Q: What does r²SCAN give for an In atom (neighbours O at 2.06, 2.13, 2.17, 2.19, 2.21 and 2.43 Å; nearest metal Ga at 3.02 Å; 4.19 Å from the defect) at an O vacancy (charge +1; the missing O was bonded to 1 Ga and 3 Zn; nearest metals Ga at 1.6 Å, Zn at 2.0 Å, Zn at 2.7 Å, Zn at 2.8 Å and Ga at 3.6 Å) in amorphous InGaZnO4 (a-InGaZnO4) (remark: a learned potential made the glass; this form is never the stable one in HSE06)?
A: The s-orbital spin population in the atom's PAW sphere is 0.001 electrons, the p component of the local spin magnetization in the PAW sphere is 0.000 electrons and the d contribution to the atomic spin moment inside the PAW sphere is 0.000 electrons.